Formula; Space group; Case; Method; Remark; Result; experiment
Y2ZnIn3; Cm; -; HSE06; -; electronic density of states near the Fermi level (within about 0.2 eV) 0.407 states/eV per atom; -
Ti3Au; P4/mmm, No. 123; on the lattice of Ti3Cu; HSE06; -; "electronic density of states near the Fermi level (within about 0.2 eV) 0.644 states/eV per atom; mean Fermi speed 2.955 10⁵ m/s"; -
hexagonal NbSi2; -; -; PBEsol; -; electronic density of states near the Fermi level (within about 0.2 eV) 0.391 states/eV per atom; -
Y2PdGa; P4/mmm, No. 123; -; MS2; -; "electronic density of states near the Fermi level (within about 0.2 eV) 0.530 states/eV per atom; mean Fermi speed 4.450 10⁵ m/s"; -
CuAgZn2; Fm-3m, No. 225; -; N12; -; "electronic density of states near the Fermi level (within about 0.2 eV) 0.242 states/eV per atom; mean Fermi speed 14.10 10⁵ m/s; Hill-averaged shear modulus GH 27.85 GPa; Hill-averaged Young's modulus 76.88 GPa; elastic constant C11 118.1 GPa; elastic constant C12 101.4 GPa"; -
Pd2CuAl3; P4/mmm, No. 123; -; PBEsol; -; "electronic density of states near the Fermi level (within about 0.2 eV) 0.273 states/eV per atom; direction-averaged Drude plasma frequency 6.722 eV; free-carrier plasma energy in the ab plane 7.275 eV; Drude plasma energy ħω_p along the c axis 5.450 eV; direction-averaged ρλ 10.58 10⁻¹⁶ Ω m²; resistivity–mean free path product in the basal plane 9.362 10⁻¹⁶ Ω m²"; -
CMo2; P-3m1, No. 164; +1.5% biaxial strain in the (10-10) plane; mBEEF; -; "electronic density of states near the Fermi level (within about 0.2 eV) 0.474 states/eV per atom; mean Fermi speed 6.394 10⁵ m/s; strain-induced change in total energy 9.241 meV atom⁻¹; half-trace of the in-plane stress tensor (compression negative) 8.103 GPa"; -
Ta2W3Ti2; R-3m, No. 166; -; r2SCAN; -; electronic density of states near the Fermi level (within about 0.2 eV) 1.141 states/eV per atom; -
Mo3Ir; P2/m, No. 10; -; PBEsol; -; "electronic density of states near the Fermi level (within about 0.2 eV) 0.973 states/eV per atom; mean Fermi speed 4.067 10⁵ m/s"; -
Rh2Ni4In2BC; I4/mmm, No. 139; -; r2SCAN; -; electronic density of states near the Fermi level (within about 0.2 eV) 0.661 states/eV per atom; -
V4WRu; Cmmm, No. 65; -3% biaxial strain in the (001) plane, other dimensions held; HSE06; -; "electronic density of states near the Fermi level (within about 0.2 eV) 0.359 states/eV per atom; strain-induced change in total energy 47.83 meV atom⁻¹; half-trace of the in-plane stress tensor (compression negative) -20.43 GPa"; -
ReMoB2; Amm2, No. 38; -; LDA; -; "electronic density of states near the Fermi level (within about 0.2 eV) 0.453 states/eV per atom; mean Fermi speed 6.012 10⁵ m/s"; -
ScNiMg; P-62m; -; rev-vdW-DF2; -; electronic density of states near the Fermi level (within about 0.2 eV) 0.905 states/eV per atom; -
SrAu4Sb; F-43m, No. 216; -; AM05; -; electronic density of states near the Fermi level (within about 0.2 eV) 0.339 states/eV per atom; -
Lu2Pt2Al; Immm, No. 71; -; HISS; -; electronic density of states near the Fermi level (within about 0.2 eV) 0.404 states/eV per atom; -
CuGaZn; P4/nmm, No. 129; on the lattice of CuGaAl; r2SCAN; -; "electronic density of states near the Fermi level (within about 0.2 eV) 0.320 states/eV per atom; direction-averaged Drude plasma frequency 8.776 eV; free-carrier plasma energy in the ab plane 9.030 eV; Drude plasma energy ħω_p along the c axis 8.245 eV; direction-averaged ρλ 8.175 10⁻¹⁶ Ω m²; resistivity–mean free path product in the basal plane 7.716 10⁻¹⁶ Ω m²"; -
MnPd8; I4/mmm, No. 139; -; HSE06; -; "electronic density of states near the Fermi level (within about 0.2 eV) 0.464 states/eV per atom; spin polarization P close to the Fermi level -57.93 %; maximum site-projected spin moment 4.440 μ_B"; -
AuPd; Pmmn, No. 59; on the lattice of AuCu; HSE06; doubtful: it relaxed to a cell whose proportions differ from the given one's by over 8%; "electronic density of states near the Fermi level (within about 0.2 eV) 0.365 states/eV per atom; mean Fermi speed 7.008 10⁵ m/s"; -
NbNi4Ga; C2/m, No. 12; -1% biaxial strain in the (010) plane; r2SCAN-L; -; electronic density of states near the Fermi level (within about 0.2 eV) 0.635 states/eV per atom; -
LaPdP; P6_3/mmc, No. 194; -; vdW-DF3-opt2; -; electronic density of states near the Fermi level (within about 0.2 eV) 0.339 states/eV per atom; -
Hf2GaB6; P6/mmm; -; HSE06; -; "electronic density of states near the Fermi level (within about 0.2 eV) 0.160 states/eV per atom; Hill-averaged shear modulus GH 144.2 GPa; Hill-averaged Young's modulus 348.5 GPa; elastic constant C11 468.8 GPa; elastic constant C12 163.2 GPa; elastic constant C13 102.1 GPa"; -
tetragonal perovskite SrRuO3; I4/mcm, No. 140; -; TASK; -; "electronic density of states near the Fermi level (within about 0.2 eV) 0.272 states/eV per atom; spin polarization P close to the Fermi level -71.58 %; maximum site-projected spin moment 1.516 μ_B"; SrRuO3 (perovskite, Pnma): ordered moment = 1.4 μB (for Ru, neutron diffraction)
Ta2Al; I4/mmm, No. 139; -; r2SCAN+SOC; -; "electronic density of states near the Fermi level (within about 0.2 eV) 0.890 states/eV per atom; mean Fermi speed 3.108 10⁵ m/s"; -
MgRh2ZnGa2; P-3m1, No. 164; -; PBEsol; -; "electronic density of states near the Fermi level (within about 0.2 eV) 0.391 states/eV per atom; direction-averaged Drude plasma frequency 6.130 eV; free-carrier plasma energy in the ab plane 6.412 eV; Drude plasma energy ħω_p along the c axis 5.523 eV; direction-averaged ρλ 9.938 10⁻¹⁶ Ω m²; resistivity–mean free path product in the basal plane 9.345 10⁻¹⁶ Ω m²"; -